Calculated properties

Compound  Space group  System  Functional  Remark  top zone-centre optical mode [cm⁻¹]
cadmium cobalt tin selenide (CdCoSnSe4)  I-4  -  DFT-r2SCAN  not the ground state; without LO-TO splitting  238
ordered Zr0.5Ti0.5Br4  P2  -  MACE-MPA-0+D3(BJ) (machine-learned potential)  without LO-TO splitting  329
Cs2MgSiTe4  I-42m  -  DFT-PBEsol  without LO-TO splitting  345
PtNi5 intermetallic  P-6m2  -  DFT-PBEsol  without LO-TO splitting  295
manganese vanadium oxide (Mn2VO4)  C2/m  -  DFT-r2SCAN  not the ground state; without LO-TO splitting  647
EuTi2Ir2 intermetallic  I4/mmm  -  DFT-HSE06  without LO-TO splitting  285
Sr6SeTe3S2  C2  -  PET-MAD-S 1.6 (machine-learned potential)  without LO-TO splitting  206
Ti3Co2Ir3 intermetallic  P-62m  under uniaxial strain of -3.6% in the [0001] direction, other dimensions fixed  DFT-r2SCAN  without LO-TO splitting  297